We ran HSE06 on r2SCAN+rVV10 geometries on a freestanding (001)-oriented tetragonal Hf0.5Zr0.5O2 (P42/nmc) thin film with a thickness of 6 cation layers (indexed on a 3.6 × 3.6 × 5.2 Å cell, Hf and Zr in alternate planes, with 2 HF taken up on each face per 26 Å² cell) (remark: not checked against measurements; it may have no barrier to the lower form; sensitive to the arrangement of H; only metastable; the k-mesh can miss a band edge) and found that its two-surface average ionization energy (IE) is 8.43 eV, its average electron affinity (EA) of the top and bottom surfaces is 2.71 eV and its computed bandgap energy (counting any surface states) is 5.71 eV.

When a substrate-free ZrO2 film with a thickness of 8 cation layers, cut parallel to the (011) plane of the polar Pca21 crystal (polar axis c, at -1.5% biaxial strain, bare, faces named by its polarization as cut) is calculated with r2SCAN+rVV10 (remark: not checked against measurements; the film left that phase as it relaxed, and what it became depends on the search; the k-mesh can miss a band edge), the ionisation energy EI on the P+ side is 6.08 eV, the ionization energy of the negative polar surface is 6.08 eV, the electron affinity (EA) on the face with positive polarisation charge is 2.05 eV, the electron affinity of the negative polar surface is 2.05 eV and the computed bandgap energy (counting any surface states) is 4.03 eV.

We ran one-shot HSE06 on r2SCAN+rVV10 orbitals and geometries on a free-standing (011) film of 8 cation layers cut from antipolar orthorhombic (Pbca) HfO2 (indexed on a 10.0 × 5.2 × 5.0 Å cell, with 3 H2O taken up on each face per 72 Å² cell) (remark: this method missed its lab check; sensitive to the arrangement of H; the k-mesh can miss a band edge) and found that its IP (bulk VBM, average of both sides) is 7.64 eV.

When a free-standing (110) film of 4 cation layers cut from rutile (P42/mnm) TiO2 (2×1 cell, with 1 NH3 taken up on each face per 38 Å² cell) is calculated with r2SCAN+rVV10 (remark: the same calculation in HSE06 missed its lab check; sensitive to the arrangement of H; the k-mesh can miss a band edge), the IP (bulk VBM, average of both sides) is 5.59 eV.